amorphous InGaZnO4 (cooled at 270 K/ps), O atom (bonded to 1 In and 3 Zn; 2.82 Å from the defect) at interstitial H (charge -1; as H on metal; nearest metals Zn at 1.7 Å, In at 1.9 Å, Ga at 2.9 Å, In at 3.1 Å and Ga at 3.5 Å) by r2SCAN (remark: such values missed their lab check; a learned potential made the glass; usually not the lowest form at this charge; includes a lasting rearrangement of the glass) → ¹⁷O QCC (C_Q) -1.42 MHz, electric field gradient asymmetry parameter 0.57